First-principles data

When a C atom (in C4H12N2Sb; bonded to 3 H and N; one of 4 alike) of the adsorbed product of the step N-H* + Sb(NMe2)3 → N-Sb(NMe2)2* + HNMe2 on NH2/NH-terminated β-Si3N4(0001) with 6.0 NH2 nm⁻² and 6.0 NH nm⁻² (coverage 0.67 × 10¹⁴ cm⁻²) is calculated with r2SCAN ΔSCF on r2SCAN+rVV10 geometries (remark: its lab check passed, but had no case like this; the product may have lower forms; less sure, as electrons probably drifted into a level that the hole pulls down), the C 1s BE (vs. E_vac of the adsorbate-free surface, one-point calibration to experiment) is 289.73 eV.
When a C atom (in C2H5O; bonded to 2 H, O and C) of reacted EtOH (split into C2H5O (on Ti) and H (on Ti)) on pristine Ti(0001) (coverage 0.84 × 10¹⁴ cm⁻²) is calculated with r2SCAN ΔSCF on r2SCAN+rVV10 geometries (remark: its lab check passed, but had no case like this; other products may be lower), the C 1s BE (vs. E_F, one-point calibration to experiment) is 286.66 eV.
We ran PBEsol ΔSCF on r2SCAN+rVV10 geometries on a C atom (bonded to 3 H and C; 2.7 Å above the adsorbate-free surface's top heavy atom) of intact adsorbed AlEt3 on pristine Co(0001) (coverage 1.19 × 10¹⁴ cm⁻²) (remark: its lab check passed, but had no case like this; partly dissociated, with a bond stretched by over 18%; at best metastable, as a reacted form is lower) and found that its C 1s BE (vs. E_F, one-point calibration to experiment) is 284.30 eV.
When a C atom (in C5H14OSbSeSi; bonded to 3 H and C) of the adsorbed product of the step O-Sb(OEt)2* + Se(SiMe3)2 → O-Sb(OEt)(Se(SiMe3))* + SiMe3(OEt) (earlier: Sb(OEt)3 binds at O-H and loses OEt as EtOH) on α-cristobalite SiO2(101) with 4.9 Q³ silanols/nm² (coverage 0.61 × 10¹⁴ cm⁻²) is calculated with HSE06 ΔSCF on r2SCAN+rVV10 geometries (remark: its lab check passed, but had no case like this; the product may have lower forms; less sure, as electrons probably drifted into a level that the hole pulls down), the C 1s BE (vs. E_vac of the adsorbate-free surface, one-point calibration to experiment) is 290.26 eV.
When a C atom (in C6H16NSi; bonded to 3 H and C; one of 4 alike) of reacted SiH3(NiPr2) (split into C6H16NSi (on Ga and O) and H (on Ga)) on adsorbate-free β-Ga2O3(010) (coverage 0.73 × 10¹⁴ cm⁻²) is calculated with r2SCAN ΔSCF on r2SCAN+rVV10 geometries (remark: its lab check passed, but had no case like this; the surface is metastable, as it has a lower form; other products may be lower), the C 1s BE (vs. E_vac of the adsorbate-free surface, one-point calibration to experiment) is 290.78 eV.
We ran r2SCAN ΔSCF on r2SCAN+rVV10 geometries on a C atom (bonded to 3 H and C; one of 6 alike) of intact adsorbed SiH2(NHtBu)2 on clean monoclinic HfO2(-111) slab (coverage 0.76 × 10¹⁴ cm⁻²) (remark: its lab check passed, but had no case like this; at best metastable, as a reacted form is lower) and found that its C 1s BE (vs. E_vac of the adsorbate-free surface, one-point calibration to experiment) is 289.94 eV.
We ran RPBE ΔSCF on r2SCAN+rVV10 geometries on a C atom (bonded to H and 2 C, and to 3 W of the surface) of intact adsorbed Mo(C6H6)2 on pristine W(110) (coverage 0.88 × 10¹⁴ cm⁻²) (remark: its lab check passed, but had no case like this; partly dissociated, with a bond stretched by over 18%) and found that its C 1s BE (vs. E_F, one-point calibration to experiment) is 284.92 eV.
When a C atom (bonded to H, C and N; one of 2 alike) of intact adsorbed 1,3-dimethylimidazol-2-ylidene on hydroxylated anatase TiO2(001) surface (4.7 terminal OH/nm²) (coverage 0.78 × 10¹⁴ cm⁻²) is calculated with HSE06 ΔSCF on r2SCAN+rVV10 geometries (remark: the real surface's full reconstruction is left out; at best metastable, as a reacted form is lower), the C 1s BE (vs. E_vac of the adsorbate-free surface, one-point calibration to experiment) is 291.51 eV.